Simulation summary

tetragonal TaTiN₂ in No. 141, diffusion of interstitial fluorine, at the highest saddle for diffusion in three dimensions, F next to 1 Ti and 1 Ta and 2 N, host N displaced off the lattice sites; r²SCAN (remark: the real crystal is probably full of vacancies, unlike this ideal one); minimum F-Ti distance 1.85 angstrom; minimum F-Ta distance 1.98 angstrom; minimum F-N distance 2.02 angstrom; distance from F to the nearest ideal N lattice site (vacant) 1.28 angstrom; jump length of F 2.19 angstrom